10H-SiC (P3m1, No. 156), -3.6% strain applied along the [0001] axis
functional: EDIP (force field)
strain energy: 17.36 meV/atom
uniaxial stress (+ tensile, − compressive): -14.76 GPa

GaSc3Y3N7 (R3m, No. 160)
functional: PET-OMat-S (machine-learned potential)
remark: without LO-TO splitting
ω_max(Γ): 596 1/cm